Simulation summary

zinc germanium nitride (ZnGeN2) [R3m, #160] | PET-OMAD-S+D3(BJ) (machine-learned potential) | Hill-averaged shear modulus GH 78.40 GPa | Young's modulus E in the Hill approximation 203.4 GPa | elastic stiffness c11 291.6 GPa | elastic stiffness c12 117.7 GPa | elastic stiffness c13 90.15 GPa | elastic stiffness c33 322.7 GPa